Ga2SnPbSe2 (space group R3m)
functional: rVV10
remark: doubtful: the cells may differ in a second way, such as a distortion that only some of them made, so their differences needn't come from the stated change
formation energy from the elements: -0.2 eV/atom

Sn2PbGeSe2Te2 (space group Pm), +0.8% biaxial strain in the (001) plane
functional: LDA
average volume per atom: 28 Å³ per atom

PtIn2 (space group Fm-3m), -2.4% biaxial strain in the (111) plane
functional: PET-OMAD-S (machine-learned potential)
remark: without LO-TO splitting
maximum zone-center phonon frequency (no LO-TO splitting): 147 1/cm

Nb7Au (space group P4/mmm), 4 GPa
functional: optPBE-vdW
average volume per atom: 18 Å³ per atom

MnCo (space group Pm-3m), (110) plane strained biaxially by +1.2%
functional: PBEsol
lowest ω_opt(Γ) (< 0 if imaginary): 258.2 1/cm

Hf6O (space group P-31m)
functional: HSE06
lowest ω_opt(Γ) (< 0 if imaginary): 95.93 1/cm

WNb2Si2 (space group P4/mbm)
functional: PBEsol
bulk elastic modulus: 227 GPa

TaW2MoP4 (space group Amm2)
functional: PBEsol+DMFT
max. long-lived d moment (PM state): 0.071 μ_B
max. d-shell μ_inst: 1.715 μ_B
quasiparticle mass renormalization: 1.022

InCu4Sn (space group F-43m)
functional: PET-MAD-S 1.6 (machine-learned potential)
average volume per atom: 15 Å³ per atom

Ga2O3 (space group Pbcn), +1% biaxial strain in the (100) plane
functional: HSE06
theoretical band gap: 4.2 eV
experimental value: unstrained Ga2O3 (monoclinic, C2/m): band gap 4.9 eV

VNb2TaC4 (space group Pmm2)
functional: PET-OMat-S (machine-learned potential)
bulk elastic modulus: 286 GPa

GaSbO3 (space group R3m), 1.5 GPa
functional: SG4
remark: without LO-TO splitting
maximum zone-center phonon frequency (no LO-TO splitting): 676 1/cm